Calculated properties

crystal  symmetry  theory  result
monoclinic Fe6Ge5  C2/m  DFT (r2SCAN)  3d orbital population per Fe atom (occupied states) 6.9; barycentre of the filled part of the Fe 3d band referenced to the Fermi energy -2.68 eV; 4s orbital population per Ge atom (occupied states) 1.5; barycentre of the filled part of the Ge 4s band referenced to the Fermi energy -9.41 eV; 4p orbital population per Ge atom (occupied states) 3.0; barycentre of the filled part of the Ge 4p band referenced to the Fermi energy -4.28 eV
tetragonal Y2Rh4GaGe3  P-4m2  DFT (r2SCAN)  4d orbital population per Y atom (occupied states) 1.9; barycentre of the filled part of the Y 4d band referenced to the Fermi energy -2.65 eV; 4d orbital population per Rh atom (occupied states) 8.4; barycentre of the filled part of the Rh 4d band referenced to the Fermi energy -2.89 eV; 4s orbital population per Ga atom (occupied states) 1.1; barycentre of the filled part of the Ga 4s band referenced to the Fermi energy -7.06 eV
rhombohedral V3Mo4  R-3  DFT (r2SCAN)  3d orbital population per V atom (occupied states) 3.9; barycentre of the filled part of the V 3d band referenced to the Fermi energy -1.65 eV; 4d orbital population per Mo atom (occupied states) 5.3; barycentre of the filled part of the Mo 4d band referenced to the Fermi energy -2.31 eV
rhombohedral Y2PdZn16  R3m  DFT (r2SCAN)  4d orbital population per Y atom (occupied states) 2.9; barycentre of the filled part of the Y 4d band referenced to the Fermi energy -2.07 eV; 4d orbital population per Pd atom (occupied states) 9.6; barycentre of the filled part of the Pd 4d band referenced to the Fermi energy -3.19 eV; 3d orbital population per Zn atom (occupied states) 10; barycentre of the filled part of the Zn 3d band referenced to the Fermi energy -7.68 eV
trigonal TlPbSnBr6  P-31c  r2SCAN+rVV10  6s orbital population per Tl atom (occupied states) 1.9; DOS-weighted average of E − E_VBM over occupied Tl 6s states -4.35 eV; 6p orbital population per Tl atom (occupied states) 0.8; 6s orbital population per Pb atom (occupied states) 2.0; DOS-weighted average of E − E_VBM over occupied Pb 6s states -7.46 eV; 6p orbital population per Pb atom (occupied states) 1.3
Ba2Au2Al6Si3  I4mm  DFT (r2SCAN)  3p orbital population per Si atom (occupied states) 3.3; barycentre of the filled part of the Si 3p band referenced to the Fermi energy -3.46 eV
orthorhombic ZnNiHfO4  Imma  r2SCAN+U  3d orbital population per Zn atom (occupied states) 9.9; DOS-weighted average of E − E_VBM over occupied Zn 3d states -4.89 eV; 3d orbital population per Ni atom (occupied states) 8.2; DOS-weighted average of E − E_VBM over occupied Ni 3d states -2.79 eV; 5d orbital population per Hf atom (occupied states) 1.7; DOS-weighted average of E − E_VBM over occupied Hf 5d states -4.28 eV
monoclinic LaCuS2  P21/c  DFT (r2SCAN)  5d orbital population per La atom (occupied states) 1.8; 4f orbital population per La atom (occupied states) 0.2; DOS-weighted average of E − E_VBM over occupied La 4f states -1.91 eV; 3d orbital population per Cu atom (occupied states) 9.7; DOS-weighted average of E − E_VBM over occupied Cu 3d states -1.98 eV; 3p orbital population per S atom (occupied states) 4.8
monoclinic Pd7Cu2  C2/m  DFT (r2SCAN)  4d orbital population per Pd atom (occupied states) 9.3; barycentre of the filled part of the Pd 4d band referenced to the Fermi energy -2.56 eV; 3d orbital population per Cu atom (occupied states) 9.8; barycentre of the filled part of the Cu 3d band referenced to the Fermi energy -2.00 eV
YPt3Ga2  P6/mmm  DFT (r2SCAN)  4d orbital population per Y atom (occupied states) 1.9; barycentre of the filled part of the Y 4d band referenced to the Fermi energy -3.09 eV; 5d orbital population per Pt atom (occupied states) 8.9; barycentre of the filled part of the Pt 5d band referenced to the Fermi energy -4.05 eV; 4s orbital population per Ga atom (occupied states) 1.1; barycentre of the filled part of the Ga 4s band referenced to the Fermi energy -7.80 eV
TlAcMn2O6  Imm2  r2SCAN+U  6d orbital population per Ac atom (occupied states) 1.1; barycentre of the filled part of the Ac 6d band referenced to the Fermi energy -4.41 eV; 5f orbital population per Ac atom (occupied states) 0.5; barycentre of the filled part of the Ac 5f band referenced to the Fermi energy -4.17 eV; 2p orbital population per O atom (occupied states) 4.9; barycentre of the filled part of the O 2p band referenced to the Fermi energy -3.83 eV
tetragonal K2CuHgF6  I4/m  r2SCAN+U  2p orbital population per F atom (occupied states) 5.7; DOS-weighted average of E − E_VBM over occupied F 2p states -3.03 eV
orthorhombic La2Rh4Zn3  Cmce  DFT (r2SCAN)  5d orbital population per La atom (occupied states) 2.4; barycentre of the filled part of the La 5d band referenced to the Fermi energy -2.59 eV; 4f orbital population per La atom (occupied states) 0.3; barycentre of the filled part of the La 4f band referenced to the Fermi energy -1.66 eV; 4d orbital population per Rh atom (occupied states) 8.6; barycentre of the filled part of the Rh 4d band referenced to the Fermi energy -2.05 eV
trigonal NiGeTeO6  P-31c  r2SCAN+U  5s orbital population per Te atom (occupied states) 0.7; DOS-weighted average of E − E_VBM over occupied Te 5s states -9.80 eV; 5p orbital population per Te atom (occupied states) 1.2; DOS-weighted average of E − E_VBM over occupied Te 5p states -5.54 eV; 2p orbital population per O atom (occupied states) 5.0; DOS-weighted average of E − E_VBM over occupied O 2p states -2.83 eV
triclinic C10H10F6O  P-1  r2SCAN+rVV10  2p orbital population per F atom (occupied states) 5.2; DOS-weighted average of E − E_VBM over occupied F 2p states -5.57 eV
Y4PTeS2  P2/m  DFT (r2SCAN)  4d orbital population per Y atom (occupied states) 2.1; 3p orbital population per P atom (occupied states) 4.0; barycentre of the filled part of the P 3p band referenced to the Fermi energy -3.39 eV; 5s orbital population per Te atom (occupied states) 1.6; barycentre of the filled part of the Te 5s band referenced to the Fermi energy -12.79 eV; 5p orbital population per Te atom (occupied states) 4.5